Computed values

NbRuAu (space group No. 63) was studied in r²SCAN, where its density of states within about 0.4 eV of the Fermi energy equals 0.499 states/eV per atom. Within HSE06, a neutral calcium vacancy in CaYRh$_{2}$ (space group No. 123) (32-atom cell) is found to have a density of states within about 0.4 eV of the Fermi energy of 0.339 states/eV per atom.